At the r2SCAN+rVV10 level, wurtzite ZnO with Mg on 50% of the cation sites ((0001) film at +2% biaxial strain, one quasi-random Zn24Mg24O48 cell, single domain) (remark: not checked against measurements) shows a piezoelectric tensor element e33 of 2.08 C m⁻², a piezoelectric tensor element e31 of -0.62 C m⁻², a piezoelectric tensor element e15 of -0.36 C m⁻² and an e31,eff of a substrate-clamped thin film of -2.41 C m⁻². According to LDA, In-substituted wurtzite GaN (33.3% cation-site substitution) ((0001) film at -1% biaxial strain, one quasi-random Ga32In16N48 cell, single domain) (remark: not checked against measurements) has a piezoelectric tensor element e33 of 0.86 C m⁻², a piezoelectric tensor element e31 of -0.62 C m⁻², a piezoelectric tensor element e15 of -0.43 C m⁻² and an e31,eff of a substrate-clamped thin film of -0.88 C m⁻². At the LDA level, Pb-substituted polar orthorhombic ZrO2 with Pb on 9.38% of cation sites and 4.69% of the O sites vacant to compensate it (stress-free, one quasi-random Zr29Pb3O61 cell, single domain, axis 1 the long one and 3 along the polarization as counted from fluorite) (remark: not checked against measurements) shows a piezoelectric tensor element e33 of -1.98 C m⁻², a piezoelectric tensor element e31 of -1.19 C m⁻², a piezoelectric tensor element e32 of -2.57 C m⁻², a piezoelectric tensor element e15 of -0.16 C m⁻² and a piezoelectric tensor element e24 of 0.71 C m⁻². At the r²SCAN level, (Ca, Si)-codoped w-AlN with Ca on 16.7% and Si on 16.7% of cation sites ((0001) film at +3% biaxial strain, one quasi-random Al32Ca8Si8N48 cell, single domain) (remark: not checked against measurements) shows a piezoelectric tensor element e33 of 1.61 C m⁻², a piezoelectric tensor element e31 of -0.30 C m⁻², a piezoelectric tensor element e15 of -0.09 C m⁻² and an e31,eff of a substrate-clamped thin film of -0.91 C m⁻². At the GGA-PBEsol level, polar o-Hf0.5Zr0.5O2 with 6.25% of the cations replaced by Ge ((111) film at +1% biaxial strain, one quasi-random Hf15Zr15Ge2O64 cell, single domain, axis 1 the long one and 3 along the polarization as counted from fluorite) (remark: not checked against measurements) shows a piezoelectric tensor element e33 of -1.76 C m⁻², a piezoelectric tensor element e31 of -2.71 C m⁻², a piezoelectric tensor element e32 of -1.87 C m⁻², a piezoelectric tensor element e15 of -0.55 C m⁻² and a piezoelectric tensor element e24 of 0.75 C m⁻². According to r²SCAN, polar orthorhombic (Pca21) Hf0.5Zr0.5O2 with Y on 12.5% of the cation sites and Nb on 12.5% of the cation sites (stress-free, one quasi-random Hf12Zr12Y4Nb4O64 cell, single domain, axis 1 the long one and 3 along the polarization as counted from fluorite) (remark: not checked against measurements) has a piezoelectric tensor element e33 of -1.76 C m⁻², a piezoelectric tensor element e31 of -2.69 C m⁻², a piezoelectric tensor element e32 of -2.06 C m⁻², a piezoelectric tensor element e15 of -0.41 C m⁻² and a piezoelectric tensor element e24 of 0.77 C m⁻². At the GGA-PBEsol level, (In, Lu)-codoped w-AlN with In on 8.33% and Lu on 8.33% of cation sites (stress-free, one quasi-random Al40In4Lu4N48 cell, single domain) (remark: not checked against measurements) shows a piezoelectric tensor element e33 of 1.61 C m⁻², a piezoelectric tensor element e31 of -0.64 C m⁻², a piezoelectric tensor element e15 of -0.35 C m⁻² and an e31,eff of a substrate-clamped thin film of -1.23 C m⁻². According to HSE06, Be-substituted wurtzite Zn0.67Mg0.33O (16.7% cation-site substitution) (stress-free, one quasi-random Zn24Mg16Be8O48 cell, single domain) (remark: not checked against measurements) has a piezoelectric tensor element e33 of 1.29 C m⁻², a piezoelectric tensor element e31 of -0.57 C m⁻², a piezoelectric tensor element e15 of -0.38 C m⁻² and an e31,eff of a substrate-clamped thin film of -1.20 C m⁻².